{"formula": "a-InGaZnO4 with OH coverage of 6.9 nm⁻²", "case": "surface O atom (bonded to 2 Zn, and to B of the adsorbate; accepting an H bond from O; 1.2 Å below the adsorbate-free surface's top heavy atom) beside intact adsorbed BCl3, coverage 0.86 per nm²", "xc": "r²SCAN+rVV10", "remark": "one small patch, and a learned potential made the glass; the surface is metastable, as it has a lower form; a bond of the surface opens", "minimum O–Zn bond length [Å]": 1.94, "max. O-Zn bond distance [Å]": 2.00, "bond length between surface O and adsorbate B [Å]": 1.37, "length of the hydrogen bond accepted from oxygen, measured between H and the acceptor [Å]": 2.04}
{"formula": "the gas-phase dissociative electron attachment e⁻ + EtNH2 → NH2CH2CH2⁻ + H", "case": "parent molecule: ethylamine", "xc": "CCSD(T)//ωB97X-D3(BJ)", "remark": "not checked against measurements", "minimum energy thermochemically required for the reaction at 0 K [eV]": 4.01}
{"formula": "diamond cubic silicon", "sg": "#227", "case": "silver interstitial", "xc": "r²SCAN", "remark": "may be far off, from a poor partition", "Bader charge on Ag for defect charge state q = +1 [e]": -0.01}
{"formula": "a free-standing (112) film of 8 cation layers cut from tetragonal (P42/nmc) Hf0.5Zr0.5O2", "case": "indexed on a 3.6 × 3.6 × 5.2 Å cell, Hf and Zr in alternate planes, at -1.5% biaxial strain, bare", "xc": "r²SCAN+rVV10", "remark": "not checked against measurements", "average bond length of 2-fold coordinated O at the surface with the higher vacuum level [Å]": 2.06, "mean Bader charge qB of oxygen with 2 cation neighbours at the face where the vacuum level is higher [e]": -1.27, "average bond length of 3-fold coordinated O at the surface with the higher vacuum level [Å]": 2.15, "mean Bader charge qB of oxygen with 3 cation neighbours at the face where the vacuum level is higher [e]": -1.30}
{"formula": "gas-phase elimination of an atomic oxygen anion from CrO2Cl(NH2)⁻ to leave CrOCl(NH2)", "xc": "ωB97M-V//ωB97X-D3(BJ)", "remark": "not checked against measurements; unsure, as CCSD(T) disagrees; the double hybrid and the other functionals disagree", "0 K dissociation energy [eV]": 5.60}
{"formula": "overlayer of CHC on Si-terminated CoSi2(111)", "case": "1.12 nm² cell", "xc": "rev-vdW-DF2", "remark": "not checked against measurements", "ΔEf per adsorbate at 8.1 nm^-2 vs. CH4(g) and H2(g), mean [eV]": 3.65}
{"formula": "clean Si(001)-(2×1) with one subsurface Sn atom just below the reaction site", "case": "reaction Si2H6(g) → Si2H5* + H* (dissociative adsorption) at the two atoms of one dimer (bare Si and bare Si), 2.36 nm² cell", "xc": "RPBE//r²SCAN+rVV10", "remark": "r2SCAN+rVV10 missed its lab check on barriers", "energy barrier measured from the adsorbed state [eV]": 0.08, "ETS − E(separated reactants) [eV]": 0.26, "backward reaction barrier [eV]": 1.84, "effective energy barrier (largest climb from any state to any later state on the path) [eV]": 0.26}
{"formula": "beta-gallium oxide", "case": "arsenic substituting for oxygen, on the O site with 3 Ga neighbours at a mean 1.91 Å, net spin 1 μB at charge 0 and 0 μB at charge -1", "xc": "r²SCAN + one-dimensional multiphonon theory with HSE06 coupling", "remark": "one charge is never the lowest (negative U); such values missed their lab check badly, and real capture can be far faster", "direct multiphonon electron capture cross-section at 300 K, charge state 0 [cm²]": 2.4e-15}
{"formula": "pristine Pt(111)", "case": "one impact of a neutral 14.3 eV Xe atom, incident at 45° from the normal, on a line that passes 1.59 Å from Pt at the top and 1.69 Å from Pt at the top, slab at 0 K, depths below the host's highest atom, negative above it", "xc": "r²SCAN molecular dynamics", "remark": "one trajectory, not a mean", "distance between the projectile and the closest atom at time 83.9 fs [Å]": 2.09, "distance between the projectile and the closest atom at time 91.2 fs [Å]": 2.15, "distance between the projectile and the closest atom at time 130.7 fs [Å]": 2.39, "distance between the projectile and the closest atom at time 168.8 fs [Å]": 2.99, "distance between the projectile and the closest atom at time 224.5 fs [Å]": 4.02, "distance between the projectile and the closest atom at time 261.6 fs [Å]": 4.61}
{"formula": "missing N atom near the interface of an Al2O3 film on GaN(0001)", "case": "3.5 Å into the GaN from interface 2, the N face, (000-1), of GaN against Al2O3, at a site bonded to 4 Ga", "xc": "r²SCAN", "remark": "one site in one model; one charge is only metastable; the same calculation in HSE06 missed its lab check", "thermodynamic charge transition level ε(+1/0) referenced to the GaN valence band maximum [eV]": 2.42, "thermodynamic charge transition level ε(+1/-1) referenced to the GaN valence band maximum [eV]": 2.45, "thermodynamic charge transition level ε(0/-1) referenced to the GaN valence band maximum [eV]": 2.49}
{"formula": "wurtzite gallium nitride", "sg": "#186", "case": "silicon substituting for nitrogen, net spin 2 μB at charge +1 and 1 μB at charge 0", "xc": "HISS", "remark": "one charge is never the lowest (negative U); the same atoms are lower as another defect", "ΔQ (+1/0) [amu^½ Å]": 1.60, "largest atom displacement on changing charge state, +1/0 [Å]": 0.09}
{"formula": "SiCl2CH3 adsorbed on Ru(0001)", "xc": "optB88-vdW//rev-vdW-DF2", "remark": "the same calculation in rev-vdW-DF2 missed its lab check", "formation energy (gas-phase reference states: CH4, SiH4, HCl, H2) [eV]": -3.50}
{"formula": "amorphous multicomponent oxide with In, Ga and Zn cations in a mole ratio of 1:3:2", "case": "Ga atom (neighbours O at 1.80, 1.87 and 1.92 Å; nearest metal Ga at 2.95 Å; 1.87 Å from the defect) with the most spin in its sphere at an O vacancy (charge +1; the missing O was bonded to 1 In, 1 Ga and 1 Zn; nearest metals Zn at 1.7 Å, Ga at 1.9 Å, In at 2.6 Å, Ga at 3.0 Å and Ga at 3.0 Å)", "xc": "HSE06 on r²SCAN geometries", "remark": "not checked against measurements; a learned potential made the glass; this method's Ga and In couplings were 30 to 70% too small in two measured radicals; the isotropic part lacks core polarization; this form is never the stable one in HSE06", "⁶⁹Ga isotropic HFC constant [MHz]": 1736, "⁶⁹Ga principal HFCC (smallest in magnitude) [MHz]": 1667, "intermediate-magnitude ⁶⁹Ga A-tensor principal component [MHz]": 1670, "largest-magnitude ⁶⁹Ga A-tensor principal component [MHz]": 1871}
{"formula": "the Σ99 (557)[1-10] symmetric tilt grain boundary in fcc Au", "xc": "r²SCAN + Landauer transport", "remark": "this method missed its lab check; a lower structure may exist; may depend on the cell's size; the boundary changed form in its last relaxation", "ASR (area-specific resistance) [fΩ m²]": 0.201, "average electron reflection coefficient [%]": 14.6, "specific Landauer conductance (per unit area) [×10¹⁵ S/m²]": 0.7251}
{"formula": "sapphire (alumina)", "case": "interstitial bromine diffusion, path: the lowest for long-range travel, charge -1", "xc": "HSE06", "remark": "not checked against measurements", "lowest principal component of the activation elastic dipole tensor, transition state minus the orientation average of the ground state (positive if the crystal expands) [eV]": -9.9, "middle principal value of the elastic dipole difference between the transition state and the orientational average of the ground state, positive for expansion [eV]": -3.7, "largest eigenvalue of ΔPij = Pij(saddle) − ⟨Pij(ground state)⟩ averaged over orientations (positive for lattice expansion) [eV]": 1.6}
{"formula": "β-Si3N4(0001) surface with 6.0 NH2 and 6.0 NH groups per nm²", "case": "C atom (in CH3AlCl; bonded to 3 H and Al) of the adsorbed product of the step N-H* + AlMe2Cl → N-AlMeCl* + CH4, coverage 0.67 per nm²", "xc": "r²SCAN+rVV10", "remark": "the product may have lower forms", "minimum C–H bond length [Å]": 1.09, "max. C-H bond distance [Å]": 1.10, "bond length d(C-Al) [Å]": 1.99, "height relative to the topmost heavy atom of the surface before adsorption [Å]": 1.9}